Computed values

Zn<sub>2</sub>AgY<sub>3</sub>Mg<sub>3</sub> (P31m, No. 157), neutral Zn on the Y site, 27-atom host supercell; DFT-HSE06; density of states within about 0.4 eV of the Fermi level 0.587 states/eV per atom
BiZnTi<sub>6</sub> (P-6m2, No. 187), neutral vacant Ti site (site 1 of 2), 24-atom host supercell; rSCAN; density of states within about 0.4 eV of the Fermi level 1.143 states/eV per atom
Mn<sub>2</sub>TiGe (Fm-3m, No. 225), substitutional Ta on the Ti site, substituted fraction x = 1/8; DFT-PBEsol; density of states within about 0.4 eV of the Fermi level 0.790 states/eV per atom; spin polarisation near the Fermi level -69.61 %; net spin moment of the cell 14.54 μB; largest spin moment on one atom 1.131 μB
6R-TaS<sub>2</sub>, substitutional Mn on the Ta site (site 1 of 2), substituted fraction x = 1/8; r2SCAN+rVV10; density of states within about 0.4 eV of the Fermi level 0.456 states/eV per atom; largest spin moment on one atom 3.775 μB
C40 TaGe<sub>2</sub>, substitutional Na on the Ta site, dopant: Na, 11.1%; DFT-r2SCAN; density of states within about 0.4 eV of the Fermi level 0.301 states/eV per atom
Mg4NiCu (P4/mcc), Li substituting for Mg, 12.5% Li; rev-vdW-DF2; density of states within about 0.4 eV of the Fermi level 0.390 states/eV per atom
Cu<sub>2</sub>Ti<sub>3</sub>O (P4<sub>1</sub>32, No. 213), neutral native O interstitial, 24-atom host supercell; DFT-HSE06; density of states within about 0.4 eV of the Fermi level 0.604 states/eV per atom
Ru5Rh7 (P2/m); WC; density of states within about 0.4 eV of the Fermi level 1.077 states/eV per atom
MoNb<sub>2</sub>TaC<sub>2</sub> (P3m1, No. 156), substitutional Mn on the Ta site, substituted fraction x = 1/4; TM; density of states within about 0.4 eV of the Fermi level 0.427 states/eV per atom; spin polarisation near the Fermi level 6.37 %; net spin moment of the cell 2.211 μB; largest spin moment on one atom 2.630 μB
Mo<sub>3</sub>Nb<sub>2</sub>Se<sub>10</sub>, atomically thin sheet; DFT-PBEsol; density of states within about 0.4 eV of the Fermi level 0.405 states/eV per atom
CuNiSr<sub>2</sub>Sb<sub>2</sub> (P-6m2, No. 187), neutral vacant Sb site (next to 3 Cu), 24-atom host supercell; HSE12s (remark: doubtful); density of states within about 0.4 eV of the Fermi level 0.191 states/eV per atom
SnAlAu<sub>2</sub>Ba (P4/nmm, No. 129), neutral vacant Sn site, 30-atom host supercell; r2SCAN+D3(BJ)-ATM; density of states within about 0.4 eV of the Fermi level 0.445 states/eV per atom
La<sub>4</sub>PoTe<sub>3</sub> (Pm-3m, No. 221); LDA+SOC; density of states within about 0.4 eV of the Fermi level 0.795 states/eV per atom
CoAl<sub>7</sub>Ir<sub>8</sub> (I4/mmm, No. 139), two solute atoms near each other; DFT-r2SCAN; density of states within about 0.4 eV of the Fermi level 0.161 states/eV per atom; spin polarisation near the Fermi level -3.61 %; net spin moment of the cell 5.269 μB; largest spin moment on one atom 2.115 μB
SnCu<sub>2</sub>Au<sub>2</sub> (I4mm, No. 107); r2SCAN+SOC; density of states within about 0.4 eV of the Fermi level 0.287 states/eV per atom
Sn<sub>5</sub>In<sub>3</sub> (Pmmm, No. 47), neutral vacant Sn site (site 2 of 4), 32-atom host supercell; DFT-PBEsol; density of states within about 0.4 eV of the Fermi level 0.524 states/eV per atom